compound	case	theory	remark	thermodynamic threshold (T = 0 K) [eV]
gas-phase dissociative electron attachment e⁻ + GeH2(iPr) → GeH(iPr)⁻ + H	-	CCSD(T)//ωB97X-D3(BJ)	not checked against measurements	1.50
Cl-atom loss on electron ionization of gaseous Si2HCl5 (products: SiHCl2SiCl2⁺ + Cl + 2 e⁻)	parent molecule: pentachlorodisilane	PBE0-D3(BJ)//ωB97X-D3(BJ)	not checked against measurements	12.03
gas-phase DEA reaction CClBrI + e⁻ → CBrI⁻ + Cl	-	PBE0-D3(BJ)//ωB97X-D3(BJ)	not checked against measurements	1.06
the gas-phase dissociative electron attachment e⁻ + Sn(SH)2 → Sn(SH) + SH⁻	-	r2SCAN-D4//ωB97X-D3(BJ)	not checked against measurements	0.88